Task: estimate the ωB97M-V//ωB97X-D3(BJ) result for the gas-phase EI fragmentation pathway SnH2I + e⁻ → SnHI + H⁺ + 2e⁻ (remark: not checked against measurements).
Answer: thermodynamic threshold (T = 0 K) 15.09 eV

Task: estimate the B2GP-PLYP-D3(BJ)//ωB97X-D3(BJ) result for the gas-phase dissociative electron attachment e⁻ + SnMe3(CH2SiMe3) → SnMe3⁻ + CH2SiMe3 (remark: not checked against measurements).
Answer: thermodynamic threshold (T = 0 K) 1.47 eV